Calculations on Sn-site Pt in cassiterite (SnO₂) (μ_tot(q = +1) = 1 μB, μ_tot(q = 0) = 0 μB) with r²SCAN (remark: such energies were too low in their lab check) yield a classical (Franck-Condon) emission energy for radiative electron capture at charge +1 of 0.82 eV and a vertical photoionization energy for hole emission from charge state +1 of 0.95 eV.